Simulation summary

1. rock-salt ZnO doped with 4.17 at.% Sr (cation basis), cell and ions relaxed to zero stress, single Zn₄₆Sr₂O₄₈ SQS cell: r2SCAN+rVV10 (remark: this method missed its lab check) energy relative to the wurtzite phase 159.9 meV per formula unit
2. the gas-phase reaction Mg(hmds)2 → Mg(hmds) + hmds, hmds: bis(trimethylsilyl)amido: PBE0-D3(BJ) Mg-N distance to the leaving ligand in the reactant 1.919 Å, total Wiberg-Mayer bond order to the leaving ligand 0.31, relaxed force constant of the bond that breaks 229 N/m, Bader charge on the leaving ligand in the reactant -0.85 e, electronic dissociation energy to unrelaxed fragments 425 kJ/mol
3. H loss from cyclo[C(CHCH₂)CHCHCHCHCH]* to the surface, giving cyclo[C(CHCH)CHCHCHCHCH]* + H*, on Mo(110): r2SCAN+rVV10//rev-vdW-DF2 (remark: the same calculation in rev-vdW-DF2 missed its lab check) activation barrier from the adsorbed reactant 0.67 eV, energy of the transition state relative to the gas-phase reactant -3.81 eV
4. amorphous In-Ga-Zn oxide (In:Ga:Zn = 10:1:1), O atom (bonded to 4 In; 3.15 Å from the defect) at an O vacancy (charge 0; the missing O was bonded to 3 In; nearest metals In at 1.8 Å, In at 1.8 Å, In at 3.0 Å, In at 3.2 Å and In at 3.5 Å): r²SCAN (remark: such values missed their lab check; a learned potential made the glass) quadrupole coupling C_Q of ¹⁷O 3.20 MHz, field-gradient asymmetry η 0.30
5. gas-phase reaction TiCl3(OEt) → TiCl3(OH) + C2H4: CCSD(T)//PBE0-D3(BJ) (remark: not checked against measurements) reaction enthalpy at 298 K 82.7 kJ/mol
6. α-cristobalite SiO₂(101) with 4.9 Q3 silanols (single Si-OH) per nm², reaction Mg-O-H* + HfCl4 → Mg-O-HfCl3* + HCl (next cycle's ligand exchange; following O-H* + MgCp2 → O-Mg(C5H5)* + CpH and then O-Mg(C5H5)* + H2O → O-Mg(OH)* + CpH; the grafted Mg is bonded to two O and one OH of the surface), 1.63 nm² surface cell: r2SCAN+rVV10 (remark: not checked against measurements; the reference surface relaxed to a lower form) reaction energy (from the separated reactants to the separated products, at the best site found) -0.22 eV
7. wurtzite AlN(0001) capacitor with short-circuited Al(001) electrodes, 8 cation planes thick, fcc Al strained to fit the film, abrupt single-domain model, at the interface that the polarization points away from: r2SCAN+rVV10 (remark: not checked against measurements; an electrode reconstructed) areal density of contacts from the film's N to the electrode's Al 12.0 per nm², shortest length of contacts from the film's N to the electrode's Al 1.92 Å, mean length of contacts from the film's N to the electrode's Al 1.94 Å
8. AlN [P6₃mc], (10-10) cleavage with H occupying interstitial sites on the fracture plane, wurtzite, 3.24 H atoms/nm² (1 per 2 primitive surface cells), charge-neutral supercell, cleaved across an interlayer spacing of 1.79 Å, both faces terminated by Al and N: r²SCAN (remark: not checked against measurements) change in the rigid work of separation per H atom (from the pure crystal's) -1.14 eV, peak traction (in rigid separation) 41.4 GPa, relative change in the peak traction (from the pure crystal's) -7.1 %
9. wz-GaN with a cation-site Sc concentration of 16.7%, cell relaxed to zero stress, single Ga₄₀Sc₈N₄₈ SQS, lowest-energy polarization inversion path found with no imposed uniformity, 48 f.u.: HSE06 on r2SCAN+rVV10 geometries (remark: not checked against measurements) switching barrier 94.6 meV per formula unit
10. substitutional N at the O site in a-InGaZnO with In:Ga:Zn = 1:1:2, nearest neighbors of the original O atom: Zn (1.98 Å), In (2.11 Å), Zn (2.13 Å), In (2.21 Å), EF = EC, vs. ½N₂ and ½O₂: DD-PBE0 (remark: a learned potential made the glass; not checked against measurements, and a related check on crystals missed; a single hole may be bound too weakly; one site in one model) formation energy (charge 0) 4.76 eV
11. charge-compensated Al-doped tetragonal Hf₀.₇₅Zr₀.₂₅O₂ (P42/nmc) with Al on 12.5% of cation sites and vacancies on 3.12% of O sites, cell and ions relaxed to zero stress, single Hf₂₁Zr₇Al₄O₆₂ SQS cell: r²SCAN (remark: not checked against measurements; the tetragonal cell is distorted, and is tetragonal only on average) calculated band gap (counting any defect levels) 4.5 eV
12. I-exchanged Si(111):H (one H per top Si atom) with 7.8 H per nm² converted to I, removal of one surface atom as SiI2(g), 1.15 nm² surface cell: rev-vdW-DF2//r2SCAN+rVV10 (remark: not checked against measurements; an upper bound) removal energy (at the easiest site found, with any ligands taken from the surface) 4.27 eV
13. Co substituting for Cu at the (101)[010] symmetric tilt grain boundary in θ-CuAl2, one solute atom per 0.92 nm²: r²SCAN (remark: not checked against measurements; a lower structure of the clean boundary exists) Rice-Wang change in the work of separation per solute atom (negative if embrittling) (solute at its most stable site on either fracture surface) 0.23 eV, change in the work of separation per area (solute at its most stable site on either fracture surface) 0.04 J/m², free-surface segregation energy from a substitutional site in bulk CuAl2 (negative if bound) (solute at its most stable site on either fracture surface) 0.03 eV
14. PdLi₂Sb [F-43m]: RPBE + Boltzmann transport with electron-phonon scattering (remark: the same calculation in r2SCAN missed its lab check on Hall coefficients for a constant mean free path) ordinary weak-field Hall coefficient at 295 K (negative if electron-like) 2.44 ×10⁻¹⁰ m³/C, phonon-limited Hall mobility at 295 K 14 cm²/(V s)
15. a-Si₃N₄ with 4.3 NH₂/nm² and 4.3 NH/nm², reaction [C5H7O2]* + MoOF4 → F* + [C5H7O2]MoOF3 at a full inhibitor layer of acetylacetone (enol) (bound by Hacac + NH2* → C5H7O2* + NH3; 3.4 per nm²), less one molecule per cell,, in-plane cell area 1.16 nm², pressure of the gas 10 Pa: transition-state theory on optB88-vdW//r2SCAN+rVV10 (remark: not checked against measurements; an unconfirmed saddle; its edge-sharing tetrahedra may be unusually reactive; one patch of a glass that a learned potential made; the slab has a lower form; with estimated vibrations) log10 of the net rate per site in s⁻¹, ignoring competing reactions (250 °C) -10.8, log10 of the net rate per site in s⁻¹, ignoring competing reactions (400 °C) -8.5, log10 of the net rate per site in s⁻¹, ignoring competing reactions (550 °C) -7.0
16. corundum (Al₂O₃), Pb substituting for Al (Pb_Al), charge state +1, free-carrier scattering neglected, defect concentration 1 × 10²⁰ cm⁻³: HSE06 (partly with r2SCAN force constants) + T-matrix and Boltzmann transport (remark: the same calculation in r2SCAN missed its lab check on dopants that give free carriers; the defect's scattering is probably a little low) mean phonon-defect scattering rate (2 THz) 7.5 ns⁻¹, mean phonon-defect scattering rate (3 THz) 270 ns⁻¹, mean phonon-defect scattering rate (4 THz) 370 ns⁻¹, mean phonon-defect scattering rate (6 THz) 91 ns⁻¹, mean phonon-defect scattering rate (8 THz) 110 ns⁻¹, mean phonon-defect scattering rate (12 THz) 150 ns⁻¹
17. rhombohedral Sb2Te3 [R-3m], interstitial Na: DD-RSH-CAM distance from the Na atom to its nearest neighbour, Te (charge +1) 3.02 Å
18. InGaZnO4 [P2/m], S on O's site, Ga and Zn ordered in rows, charge +1, spin 1/2, on the O site with 2 Ga and 2 Zn at a mean 2.03 Å, about Cs symmetry, nucleus: O with 1 Zn at 1.95 Å and 3 In at 2.17 to 2.18 Å, 2.94 Å from the atom with the most spin: HSE (remark: this charge is never the stable one) principal ¹⁷O hyperfine value (smallest in size) -4.68 MHz, principal ¹⁷O hyperfine value (middle in size) -4.71 MHz, principal ¹⁷O hyperfine value (largest in size) -40.1 MHz, core-polarization part of the isotropic ¹⁷O hyperfine coupling 10.2 MHz
19. charge-compensated Y-doped tetragonal HfO₂ (P42/nmc) with Y on 6.25% of cation sites and vacancies on 1.56% of O sites, cell and ions relaxed to zero stress, single Hf₃₀Y₂O₆₃ SQS cell: HSE06 on r2SCAN+rVV10 geometries (remark: the same calculation in r2SCAN+rVV10 missed its lab check) energy relative to the polar Pca21 phase 39.2 meV per formula unit
20. atomic F adsorbed on Si/Ti-terminated Ti5Si3(0001): detailed balance with unit sticking on RPBE//rev-vdW-DF2 (remark: the same calculation in rev-vdW-DF2 missed its lab check on binding energies; its magnetic state may differ from rev-vdW-DF2's; the program warned about an electronic state) log10 of the desorption rate constant in s⁻¹ (200 °C) -46.4, log10 of the desorption rate constant in s⁻¹ (300 °C) -35.7, log10 of the desorption rate constant in s⁻¹ (400 °C) -28.2
21. free-standing (111) slab of polar orthorhombic (Pca21) ZrO₂ with 2 cation layers, polar direction c, 46 Å² surface cell with 1 H⁺ attached to the negative face and 1 OH⁻ to the positive face: one-shot HSE06 on r2SCAN+rVV10 orbitals and geometries (remark: not checked against measurements; sensitive to the arrangement of H; the k-mesh can miss a band edge) ionisation energy (polarization's positive face) 7.32 eV, ionisation energy (polarization's negative face) 6.99 eV, electron affinity (polarization's positive face) 2.08 eV, electron affinity (polarization's negative face) 1.76 eV, calculated band gap (counting any surface states) 5.2 eV
22. Cu (111), bare, bis(cyclopentadienyl)ruthenium adsorbed on a full inhibitor layer of acetylacetone (enol) (bound by Hacac → C5H7O2* + ½ H2; 2.7 per nm²), less one molecule per cell,, in-plane cell area 1.48 nm², pressure of the gas 10 Pa: transition-state theory on r2SCAN+rVV10 (remark: not checked against measurements; with estimated vibrations) log10 of the equilibrium fractional coverage by the intact molecule, ignoring reactions (250 °C) -3.4
23. the reaction IrF6* + AlCl3* → IrF5* + AlCl3F* on Al/Ir-terminated IrAl(110): rev-vdW-DF2 (remark: this method missed its lab check; the surface itself rearranges; only an estimate, as no saddle converged) activation barrier from the separately adsorbed reactants 0.53 eV
24. monoclinic Ga₂O₃, interstitial N atom (Nᵢ), lowest-energy structure taken separately for each charge: r²SCAN (remark: not checked against measurements) lowest principal value of the elastic dipole (positive if it expands the crystal) (charge -1, Fermi level at the valence band top) 6.5 eV, middle principal value of the elastic dipole (positive if it expands the crystal) (charge -1, Fermi level at the valence band top) 9.6 eV, highest principal value of the elastic dipole (positive if it expands the crystal) (charge -1, Fermi level at the valence band top) 17.6 eV
25. amorphous Mo54Si36C10, melt-quenched: r2SCAN on PBEsol geometries (remark: a learned potential made the glass) density of states at the Fermi level 0.53 states/(eV atom)
26. non-crystalline In-Zn oxide of metal composition In:Zn = 2:1, O atom (bonded to 2 In and 1 Zn; 3.16 Å from the defect) at an O vacancy holding one H (charge +1; as H on metal; the missing O was bonded to 3 In; nearest metals In at 1.8 Å, In at 2.1 Å, In at 3.5 Å, In at 3.6 Å and In at 3.6 Å): HSE06 on r2SCAN geometries (remark: such values missed their lab check; a learned potential made the glass; includes a lasting rearrangement of the glass) quadrupole coupling C_Q of ¹⁷O 4.85 MHz
27. non-crystalline In-Zn oxide of metal composition In:Zn = 1:1, O atom (bonded to 1 In and 2 Zn; 2.94 Å from the defect) at interstitial H (charge +1; as a hydroxyl; nearest metals In at 2.6 Å, Zn at 2.6 Å, In at 2.7 Å, In at 2.9 Å and In at 3.0 Å): HSE06 on r2SCAN geometries (remark: such values missed their lab check; a learned potential made the glass; includes a lasting rearrangement of the glass) quadrupole coupling C_Q of ¹⁷O 4.80 MHz
28. AlCo [Pm-3m], suspended (110)-oriented film, 1.4 nm in thickness,, 7 ML thick: GGA-PBEsol relaxed interlayer spacing (layers 1 and 2 from the top) 2.013 Å, relaxed interlayer spacing (layers 2 and 3 from the top) 1.989 Å, relaxed interlayer spacing (layers 3 and 4 from the top) 1.995 Å
29. cluster of 6 Mo atoms on the bare RuO₂(110) surface, most favorable adsorption geometry found, cluster unreacted with the surface: GGA-PBEsol (remark: the same calculation in r2SCAN+rVV10 missed its lab check; includes a change of the slab's own moment; a larger cell may hold a lower, longer shape; rests on an intact structure that is metastable against reacting with the surface; the slab's magnetism may be an artefact; the flat form may be barely stable, or a saddle; the flat form isn't level) binding energy per atom against isolated adatoms (positive if bound) 0.79 eV, energy to detach one atom as an isolated adatom 0.04 eV
30. an N dangling bond (backed by two Si) near the interface of Si3N4 on the polar faces of GaN, 2.7 Å into the amorphous Si3N4 from interface 1, the Ga face, (0001), of GaN against Si3N4, total charge 0, reaction: N-H + H′2 → N-H′ + HH′: HSE06 + transition-state theory with a kT/h prefactor (remark: one path at one site in one model; the bonds that change differ from those named; an end point may not be fully relaxed; more than one step, with one saddle converged; not checked against measurements) log10 of the zero-point-corrected reverse rate per second (at 125 °C) -3.6, log10 of the zero-point-corrected reverse rate per second (at 400 °C) 3.4
31. gas-phase reaction GeMe3(NiPr2) → GeHMe3 + iPrN=CMe2: CCSD(T)//PBE0-D3(BJ) (remark: not checked against measurements) reaction enthalpy at 298 K 71.4 kJ/mol
32. near-interface H interstitial in the o-HfO₂(100)/a-SiO₂ stack, 0.8 Å from interface 2 in a-SiO₂, bonded to 1 O for q = +1 and to 2 Hf for q = -1: r²SCAN (remark: one site in one model; a metastable level in HSE06; the H stays a proton, with its electrons on the stack's own atoms; its depth differs with its charge; the same calculation in HSE06 missed its lab check) transition level above valence band of orthorhombic HfO2 (0/-1) 2.37 eV